Simulation summary

Crystal  Space group  System  Theory  Remark  Result
hexagonal La2O3  -  Sb substituting for La (Sb_{La}), charge -2, on the O site with 4 La at 2.37 to 2.45 Å, atom: O with 1 Sb at 2.17 Å, 5 La at 2.54 to 3.00 Å and 1 O at 2.78 Å, 2.2 Å from the defect  r2SCAN ΔSCF  such values missed their lab check  core-level O 1s binding-energy shift (relative to the same site in the perfect crystal) 0.68 eV; core-level O 1s binding-energy shift (relative to the mean over O's sites in the perfect crystal) 0.41 eV; initial-state part of the O 1s shift (relative to the same site in the perfect crystal) 0.70 eV; final-state (screening) part of the O 1s shift (relative to the same site in the perfect crystal) -0.02 eV
bixbyite In2O3  Ia-3, No. 206  F-Sn pair (F_{i}–Sn_{In}), charge 0, on the In site with 6 O at 2.18 Å, atom: O with 1 Sn at 2.07 Å and 3 In at 2.16 to 2.28 Å, 2.1 Å from the defect  HSE06 ΔSCF on r2SCAN geometries  such values missed their lab check  core-level O 1s binding-energy shift (relative to the perfect crystal) 0.52 eV
amorphous InGaO_x (In/Ga = 3/1)  -  O atom (neighbours Ga at 1.82 Å (which has 4 O), In at 2.05 Å (5 O), In at 2.22 Å (7 O); 2.52 Å from the defect) at an O vacancy holding two H (charge 0; as two H on metals; the missing O was bonded to 1 In and 2 Ga; nearest metals Ga at 1.8 Å, In at 2.2 Å, Ga at 2.5 Å, Ga at 2.9 Å and Ga at 3.5 Å)  r2SCAN ΔSCF  not checked against measurements; a learned potential made the glass  core-level O 1s binding-energy shift (relative to its element's mean in the defect-free film) -0.20 eV
amorphous InGaZnO4 of low density (5.24 g/cm³)  -  O atom (neighbours Ga at 1.80 Å (which has 4 O), Zn at 1.95 Å (4 O), Ga at 1.95 Å (5 O)), defect-free, quenched sample 2  LAK ΔSCF on r2SCAN geometries  not checked against measurements; a learned potential made the glass  core-level O 1s binding-energy shift (relative to its element's mean in the defect-free film) 0.23 eV
(0001) Al0.25Ga0.75N capped with Al2O3  -  O atom (bonded to 4 Al at 1.85 to 1.97 Å; 2.2 Å from the defect's centre; 2.6 Å into the amorphous Al2O3 from the interface at the Ga face (0001) of Al0.25Ga0.75N) at an O vacancy (charge 0; 0.8 Å into the amorphous Al2O3 from the interface at the Ga face (0001) of Al0.25Ga0.75N) in a stack  HSE06 ΔSCF  atoms' shifts narrowly missed their lab check; one small model of the interface; the glass has partly ordered  core-level O 1s binding-energy shift (relative to the same atom without the defect) 0.31 eV
amorphous InZnO_x (In/Zn = 2/1)  -  O atom (of a hydroxyl; neighbours Zn at 2.04 Å (which has 4 O), In at 2.21 Å (6 O), In at 2.27 Å (5 O); H at 0.981 Å; 0.98 Å from the defect) at interstitial H (charge +1; as a hydroxyl; nearest metals Zn at 2.4 Å, Zn at 2.5 Å, In at 2.6 Å, In at 2.7 Å and In at 2.9 Å)  r2SCAN ΔSCF  a learned potential made the glass; without the cell's charged background, about 0.2 eV higher per unit of positive charge  core-level O 1s binding-energy shift (relative to its element's mean in the defect-free film) 2.26 eV
monoclinic Ga2O3  -  O-H pair (O_{i}–H_{i}), charge +1, on the O site with 3 Ga at 1.84 to 1.94 Å, atom: O with 1 O at 1.43 Å and 2 Ga at 1.87 to 1.95 Å, bonded to the defect's own O  HSE06 ΔSCF on r2SCAN geometries  such values missed their lab check  core-level O 1s binding-energy shift (relative to the same site in the perfect crystal) 2.54 eV; core-level O 1s binding-energy shift (relative to the mean over O's sites in the perfect crystal) 2.31 eV
amorphous Al2O3 on amorphous InGaZn4O7  -  O atom (bonded to 1 H at 0.98 Å and 3 Zn at 2.00 to 2.09 Å; bonded to the added H; 5.3 Å into the amorphous InGaZn4O7 from the interface) at Sn on Zn's site with added H (charge +3; 3.3 Å into the amorphous InGaZn4O7 from the interface) in a stack  r2SCAN ΔSCF on HSE06 geometries  atoms' shifts narrowly missed their lab check; one small model of the interface  core-level O 1s binding-energy shift (relative to the mean line inside the amorphous InGaZn4O7 without the defect) 1.85 eV
hydroxylated monoclinic ZrO2(-111), with 4.5 bridging OH per nm²  -  O atom (in C4H10O3P; bonded to P, and to Zr of the surface) of reacted BuPO3H2 (split into C4H10O3P (on Zr) and H (on O)), coverage 0.75 per nm²  HSE06 ΔSCF on r2SCAN+rVV10 geometries  not checked against measurements; other products may be lower  core-level O 1s binding-energy shift (relative to O bonded to P in gaseous BuPO3H2) -0.73 eV
clean TiN(100) slab  -  O atom (bonded to C, and to Ti of the surface; O-C 1.23 Å, O-surface Ti 2.13 Å) of intact adsorbed tricarbonyl(1,3-cyclohexadiene)ruthenium, θ = 0.86 nm⁻²  r2SCAN ΔSCF on r2SCAN+rVV10 geometries  not checked against measurements  core-level O 1s binding-energy shift (relative to O bonded to C in gaseous Ru(chd)(CO)3, after adding the adsorbate-free surface's work function) -4.51 eV; initial-state part of the O 1s shift (relative to O bonded to C in gaseous Ru(chd)(CO)3, after adding the adsorbate-free surface's work function) -1.94 eV; final-state (screening) part of the O 1s shift (relative to O bonded to C in gaseous Ru(chd)(CO)3, after adding the adsorbate-free surface's work function) -2.57 eV
Si0.5Ge0.5(100) with every Si–Ge dimer saturated by OH (on Si) and H (on Ge), adjacent dimers in a row oppositely oriented  -  O atom (bonded to Mo; one of 2 alike) of intact adsorbed MoO2Cl2, θ = 0.82 nm⁻²  r2SCAN ΔSCF on r2SCAN+rVV10 geometries  not checked against measurements; one random arrangement of the alloy; at best metastable, as a reacted form is lower; less sure, as electrons probably drifted into a level that the hole pulls down  core-level O 1s binding-energy shift (relative to O bonded to Mo in gaseous MoO2Cl2) -3.26 eV; final-state (screening) part of the O 1s shift (relative to O bonded to Mo in gaseous MoO2Cl2) -2.71 eV
amorphous mixed oxide of indium, gallium and zinc in the atomic proportions 1:3:2  -  O atom (neighbours Ga at 1.75 Å (which has 3 O), Ga at 1.86 Å (4 O); 2.83 Å from the defect) at an O vacancy holding one H (charge +1; as H on metal; the missing O was bonded to 2 Ga and 1 Zn; nearest metals Ga at 1.9 Å, Zn at 1.9 Å, Ga at 2.4 Å, Ga at 3.7 Å and Zn at 3.9 Å)  HSE06 ΔSCF on r2SCAN geometries  not checked against measurements; a learned potential made the glass; without the cell's charged background, about 0.2 eV higher per unit of positive charge  core-level O 1s binding-energy shift (relative to its element's mean in the defect-free film) 0.28 eV
Ge(001) with an overlayer of HfO2  -  O atom (bonded to 2 Hf at 1.97 to 2.03 Å with an angle of 111°; 1.2 Å into the amorphous HfO2 from the interface) in a stack  HSE06 ΔSCF  atoms' shifts narrowly missed their lab check; one small model of the interface  core-level O 1s binding-energy shift (relative to the mean line inside the amorphous HfO2) -1.12 eV
amorphous mixed oxide of indium, gallium and zinc in the atomic proportions 3:1:1  -  O atom (neighbours Ga at 1.84 Å (which has 5 O), In at 2.08 Å (6 O), In at 2.14 Å (6 O)), defect-free, melt-quenched sample 1  r2SCAN ΔSCF  not checked against measurements; a learned potential made the glass  core-level O 1s binding-energy shift (relative to its element's mean in the defect-free film) -0.27 eV
HfO2/SiO2 on Si(001)  -  O atom (bonded to 4 Hf at 2.10 to 2.23 Å; 4.9 Å into the amorphous HfO2 from the SiO2/HfO2 interface nearest the channel's upper face) in a stack  r2SCAN ΔSCF on HSE06 geometries  atoms' shifts narrowly missed their lab check; one small model of the interface; includes this model's interface dipole  core-level O 1s binding-energy shift (relative to the mean line inside the amorphous SiO2 on the channel's upper face) -1.15 eV
SiO2/Si(001) stack (structure 2)  -  O atom (bonded to 2 Si at 1.62 Å with an angle of 124°; 3.3 Å from the defect's centre; 5.0 Å into the amorphous SiO2 from the interface) at an O vacancy (charge 0; 5.2 Å into the amorphous SiO2 from the interface) in a stack  r2SCAN ΔSCF on HSE06 geometries  atoms' shifts narrowly missed their lab check; one small model of the interface  core-level O 1s binding-energy shift (relative to the mean line inside the amorphous SiO2 without the defect) 0.01 eV